Q: What does optB88-vdW//rev-vdW-DF2 give for the reaction NO* → N* + O* on Ir(111) precovered with 9.7 O per nm² (1.03 nm² cell) (remark: the same calculation in rev-vdW-DF2 missed its lab check on clean surfaces' barriers; the barrier may be too high, as the path starts above the reactants' lowest state; the layer rearranges into a higher form than its reference, and a lower one may exist; the search may have missed a lower arrangement of the layer)?
A: The E$_{TS}$(covered) − E$_{TS}$(clean), both relative to the gas phase is 1.82 eV.

Task: estimate the r2SCAN+rVV10//rev-vdW-DF2 result for the reaction HCOOH* → HCOO* + H* on Rh(111) precovered with 1.9 (Cp) per nm² (1.57 nm² cell) (remark: the same calculation in rev-vdW-DF2 missed its lab check on clean surfaces' barriers; the slab's lower magnetic state isn't used; the clean surface's cell may differ in width).
Answer: E$_{TS}$(covered) − E$_{TS}$(clean), both relative to the gas phase -0.10 eV